At the r2SCAN level, rhombohedral ordered Zr1.5Ti0.5CN (R-3m, #166) shows a D_calc of 6.53 g/cm³, an energy relative to competing phases of 55 meV atom⁻¹, an E_coh per atom of 7.29 eV atom⁻¹ and a density of states at the Fermi level of 0.26 per eV per atom.

According to r²SCAN+rVV10, monoclinic Li2H4TeO6 (C2/m, #12) has a D_calc of 3.57 g/cm³, an energy relative to competing phases of 76 meV atom⁻¹ and an E_coh per atom of 3.83 eV atom⁻¹.

At the r2SCAN level, monoclinic AgCdIn2V3O12 (C2/c, #15) shows a D_calc of 4.85 g/cm³, an energy relative to competing phases of -2 meV atom⁻¹ and an E_coh per atom of 5.08 eV atom⁻¹.

According to r2SCAN, tetragonal ordered Ba0.5Ca1.5La3Sc2Mg3Ge5H3 (P4mm, #99) has a D_calc of 4.60 g/cm³, an energy relative to competing phases of 44 meV atom⁻¹, an E_coh per atom of 3.83 eV atom⁻¹ and a density of states at the Fermi level of 0.17 per eV per atom.

According to r²SCAN+rVV10, GdAgHg7Cd3Te4Se8 (P1) has a D_calc of 7.03 g/cm³ and an energy relative to competing phases of 93 meV atom⁻¹.

At the HSE06 level, tetragonal K3DySc2O6 (I-42d, #122) shows a D_calc of 3.42 g/cm³ and an energy relative to competing phases of 100 meV atom⁻¹.

According to r2SCAN, Sc4Nb4F27 (P-1) has a D_calc of 3.55 g/cm³ and an E_coh per atom of 5.54 eV atom⁻¹.

At the r2SCAN level, monoclinic vanadium pentoxide (V2O5) (C2/m, #12) shows a D_calc of 3.38 g/cm³, an energy relative to competing phases of 13 meV atom⁻¹ and an E_coh per atom of 5.83 eV atom⁻¹. In experiments on V2O5 (orthorhombic, Pmmn), the cohesive energy is 3802 kJ/mol (atomization energy at 0 K). In experiments on V2O5 (shcherbinaite, Pmmn), the density is 3.36 g/cm³ (synthetic).

At the r2SCAN level, orthorhombic MnTaN2 (Cmcm, #63) shows a D_calc of 10.68 g/cm³, an energy relative to competing phases of 73 meV atom⁻¹, an E_coh per atom of 6.13 eV atom⁻¹ and a density of states at the Fermi level of 0.16 per eV per atom.

At the r2SCAN level, monoclinic Y3BiO3 (C2/m, #12) shows a D_calc of 6.59 g/cm³, an energy relative to competing phases of 36 meV atom⁻¹ and an E_coh per atom of 6.35 eV atom⁻¹.

According to r²SCAN+rVV10, Ga5AlSb5As (P3m1) has a D_calc of 5.33 g/cm³, an energy relative to competing phases of 26 meV atom⁻¹ and an E_coh per atom of 3.23 eV atom⁻¹.

According to PBEsol, tetragonal HfAu (P4/nmm, #129) has a D_calc of 16.55 g/cm³, an energy relative to competing phases of -19 meV atom⁻¹ and a density of states at the Fermi level of 0.51 per eV per atom.

According to r²SCAN+rVV10, monoclinic MgZn2Be2Te5 (C2, #5) has a D_calc of 5.06 g/cm³, an energy relative to competing phases of 24 meV atom⁻¹ and an E_coh per atom of 3.13 eV atom⁻¹.

At the r2SCAN level, hexagonal HfSn2 (P6_222, #180) shows a D_calc of 10.34 g/cm³, an energy relative to competing phases of -2 meV atom⁻¹, an E_coh per atom of 4.56 eV atom⁻¹ and a density of states at the Fermi level of 0.38 per eV per atom.

According to r2SCAN, triclinic Ga7RhTi8O28 (P1, #1) has a D_calc of 4.36 g/cm³, an energy relative to competing phases of 116 meV atom⁻¹ and an E_coh per atom of 5.81 eV atom⁻¹.

At the r²SCAN+rVV10 level, rhombohedral MgSn2(BO3)2(CO3)2 (R-3, #148) shows a D_calc of 4.25 g/cm³ and an E_coh per atom of 5.81 eV atom⁻¹.